DFT results

[GGA-PBEsol] SnS2 (tin disulfide) in Fd-3m, -0.8% uniaxial strain parallel to [111]: lattice constant a = 10.34 Å, volumetric mass density = 4.398 g/cm^3, ⟨dNN⟩ = 2.569 Å, smallest first-neighbour distance of tin = 2.566 Å, longest Sn–neighbour distance in the first coordination sphere = 2.574 Å, mean transverse strain ε_trans = 0.140 % [observed: unstrained SnS2 (P-3m1): density = 4.47 g/cm³]
[GGA-PBE] antifluorite potassium hexachloroplatinate(IV): lattice constant a = 10.00 Å, volumetric mass density = 3.224 g/cm^3, ⟨dNN⟩ = 2.609 Å [observed: a = 9.745 Å, density = 3.499 g/cm³]
[GGA-PBEsol] Li2IrGa in F-43m: lattice constant a = 5.950 Å, volumetric mass density = 8.696 g/cm^3, ⟨dNN⟩ = 2.577 Å
[GGA-PBEsol] Hg1 Pb1 Se1 Te1 in P4/mmm, at 6 gigapascals: lattice constant a = 4.228 Å, c-axis length = 5.761 Å, volumetric mass density = 9.908 g/cm^3, ⟨dNN⟩ = 2.880 Å, smallest first-neighbour distance of mercury = 2.880 Å, longest Hg–neighbour distance in the first coordination sphere = 2.989 Å